Computed values

| Crystal | Symmetry | System | Theory | Remark | Result |
|---|---|---|---|---|---|
| monoclinic HfO2 | P21/c | N on O's site next to Ti on Hf's site, charge +2, spin 1/2, on the O site with 3 Hf at a mean 2.08 Å, about C1 symmetry, nucleus: Ti with 6 O at 1.92 to 2.26 Å and 1 N at 2.01 Å, part of the defect, 2.01 Å from the atom with the most spin | DD-PBE0 on HSE06 geometries | transition-metal guests' couplings missed their lab check; much of the isotropic part may be the PAW potential's error; the orbital term is left out, and may be large | isotropic part of the ⁴⁷Ti hyperfine tensor 1.17 MHz |
| HCl attack on an In(OH)F(H2O)-NHIn(OH)2(H2O) cluster representing InN with In–N bond rupture in aqueous medium | - | 3 further explicit waters, etchant at 1 mol/L, its parts already together, a path on which the metal first binds the new group | ωB97M-V/SMD//B3LYP-D4 | this method missed its lab check; includes the metal's uptake of water; the metal may hold too few waters; forms with a further bridge, which can be much lower, were left out | electronic energy of TS2 (In-N bond cleavage and H transfer) relative to the separated reactants -120.3 kJ mol⁻¹ |
| isolated Mn(ads) on biaxially strained Ta(110) (ε = −1.5%, compressive) | - | - | r2SCAN+rVV10 | this method missed its lab check on metal adatoms | ΔE_ads from the free atom (negative = exothermic) -3.490 eV |
| α-quartz silicon dioxide | - | hafnium dopant on a silicon site complexed with a nitrogen dopant on an oxygen site, charge +2, spin 1/2, about C1 symmetry, nucleus: Hf with 5 O at 1.87 to 2.47 Å and 1 N at 2.15 Å, part of the defect, 2.15 Å from the atom with the most spin | PBEsol on HSE06 geometries | the isotropic part lacks core polarization | isotropic hyperfine coupling constant of ¹⁷⁷Hf -21.4 MHz; dipolar ¹⁷⁷Hf hyperfine coupling constant T (A∥ = a_iso + 2T) 1.98 MHz |
| amorphous multicomponent oxide with In, Ga and Zn cations in a mole ratio of 1:3:6 | - | Zn atom (bonded to 4 O; 2.88 Å from the defect) at interstitial H (charge -1; as H on metal; nearest metals Zn at 1.7 Å, Ga at 1.9 Å, Zn at 2.1 Å, Ga at 2.4 Å and Zn at 2.9 Å) | HSE06 on r2SCAN geometries | such values missed their lab check; a learned potential made the glass; usually not the lowest form at this charge | C_Q(⁶⁷Zn) -16.6 MHz |
| reaction Ru(C2H5)Cp(CO)2* + H* → Ru(C2H5)(CO)2* + CpH* on Ru(10-15) precovered with 11.8 H per nm² | - | 1.69 nm² cell | harmonic transition-state theory on optB88-vdW//rev-vdW-DF2 | the same calculation in rev-vdW-DF2 missed its lab check on clean surfaces' barriers; only an estimate, as no saddle converged; may be too fast, as any rise to the separated fragments isn't counted | log10 of the forward reaction rate per site in s⁻¹ at unit coverages and 200 °C -12.0; log10 of the forward reaction rate per site in s⁻¹ at unit coverages and 300 °C -7.4; log10 of the forward reaction rate per site in s⁻¹ at unit coverages and 400 °C -4.1 |
| gallium(III) nitride | - | aluminum dopant on a gallium site complexed with a lithium dopant on a gallium site, charge 0, spin 1, about C1 symmetry, nucleus: Ga with 4 N at 1.92 to 1.94 Å, 1.94 Å from the atom with the most spin | DD-PBE0 on HSE06 geometries | the isotropic part lacks core polarization | ⁶⁹Ga isotropic hyperfine coupling -50.2 MHz; ⁶⁹Ga anisotropic hyperfine parameter b (A∥ = a + 2b) 0.85 MHz |
| hexagonal hafnium diboride | P6/mmm | Rh_i diffusion | r²SCAN | - | Rh magnetic moment in the lowest-energy configuration 0 Bohr magnetons; relaxation volume Ω_rel of the lowest-energy state 28.5 Å³; shortest Rh–B interatomic distance in the most stable configuration 2.02 Å; shortest Rh–Hf interatomic distance in the most stable configuration 2.62 Å |
| triclinic Ge4SSe3 | P-1 | sodium interstitial, an ordered alloy | r2SCAN+rVV10 | - | QTAIM charge of the Na atom with the defect in the +1 charge state 0.82 e |
| the aqueous oxidation of the Si-Si bond of SiH3-SiH3 (a cluster model of silicon) by Cl2 | - | 3 further explicit waters, etchant at 1 mol/L, one-step oxidation | PBE0-D3(BJ)/SMD//B3LYP-D4 | this method missed its lab check | Gibbs free energy barrier at 25 °C (largest rise from the reactants or any preceding minimum) 83.6 kJ mol⁻¹; log10 of the per-bond transition state theory rate in s⁻¹ at 25 °C in 1 M etchant -1.9 |
| Zr-N cleavage by F⁻(aq) in ZrF3-NH2 (oxidized Zr nitride surface, cluster model) | - | 3 further explicit waters, etchant at 1 mol/L, a path on which the metal first binds the new group | ωB97M-V/C-PCM//B3LYP-D4 | this method missed its lab check; includes the metal's uptake of water; the metal may hold too few waters | reactant-complex free energy at 25 °C, referenced to the free reactants -173.1 kJ mol⁻¹; ΔG_TS1 relative to the sum of the isolated reactants (Zr–F bond making, T = 25 °C) -145.0 kJ mol⁻¹; G(intermediate) − G(separated reactants) at 25 °C (bond intact, new non-aqua ligand on the metal) -212.4 kJ mol⁻¹; Gibbs free energy of TS2 (Zr–N bond cleavage) relative to the separated reactants at 25 °C -165.2 kJ mol⁻¹; free energy of the product complex with respect to the isolated reactants at 25 °C -208.1 kJ mol⁻¹ |
| bare (110)-oriented Mo | - | band of the C-H stretch of CH3 bonded to C (the lower in wavenumber of 2 such; 2 modes per cell) at the reacting site after the step SiH3(NiPr2) → SiH3* + NiPr2*, 1.1 nm² cell | GGA-PBEsol | such values missed their lab check in r2SCAN+rVV10; the product may have lower forms | intensity-weighted band center in the harmonic approximation 2789 1/cm |
| Ir_6 cluster on the clean m-WO3(001) surface | - | lowest flat-lying form | r2SCAN+rVV10 | - | minimum intra-cluster Ir-Ir bond length 2.31 Å; nearest-neighbor distance to a surface O atom 1.93 Å; qB(cluster) 1.43 e; cluster net spin magnetic moment from Hirshfeld analysis 1.1 Bohr magnetons; binding energy of the cluster to the surface, relative to the free cluster in the same frozen geometry (positive if bound) 8.26 eV |
| Rh(111) (clean surface) | - | ordered monolayer of the phosphonic acid C4H11O3P (R-PO(OH)2 → RPO3H* + ½ H2, R = butyl), 4.02 molecules per nm², 1 per cell | optB88-vdW on rev-vdW-DF2 geometries | this kind of calculation missed its lab check; such changes were mostly too negative; noisy by about 0.05 eV | work function shift relative to the uncoated surface -1.62 eV |
| amorphous In-Zn oxide (In:Zn = 1:2) | - | O atom (bonded to 2 In and 2 Zn; 2.84 Å from the defect) at an O vacancy with one H 2.4 Å away (charge -1; as H on metal; the missing O was bonded to 2 In and 2 Zn; the metals nearest to the vacant site are In at 1.8 Å, Zn at 2.2 Å, In at 2.4 Å, Zn at 2.4 Å and Zn at 3.5 Å) | HSE06 on r2SCAN geometries | such values missed their lab check; a learned potential made the glass; it may ionize in a larger cell; metals trap two of the electrons, and in HSE06 such forms are almost never as stable as charge +1 | electric quadrupole coupling constant C_Q of the O-17 nucleus -2.13 MHz |
| an extra C atom in amorphous TaC | - | in one cell, at the most stable site, with nearby atoms Ta 2.12, Ta 2.16, Ta 2.27, Ta 2.29, Ta 2.34 Å away | r²SCAN | a learned potential made the glass | ω_min of the three C vibrational modes in the frozen-host approximation 409 1/cm; partial-Hessian vibrational frequency (only the C atom displaced, middle of three modes) 465 1/cm; highest of the three C vibrational frequencies with host atoms fixed 689 1/cm |